## Y2IrAu3Ga4 (P-4m2)
r²SCAN results
hyperbolic spectral bandwidth Δ(ħω): 0.00 eV
average interband ε₂ between 800 and 2500 nm: 32

## GaSr (Cmcm, No. 63)
r²SCAN results
hyperbolic spectral bandwidth Δ(ħω): 0.00 eV
average interband ε₂ between 800 and 2500 nm: 17

## Sc2Au4ZnSn (R-3m)
r²SCAN results
hyperbolic spectral bandwidth Δ(ħω): 0.00 eV
average interband ε₂ between 800 and 2500 nm: 44

## Ga₂ZnAu₂ (P6₃/mmc, No. 194)
r²SCAN results
hyperbolic spectral bandwidth Δ(ħω): 0.00 eV
average interband ε₂ between 800 and 2500 nm: 40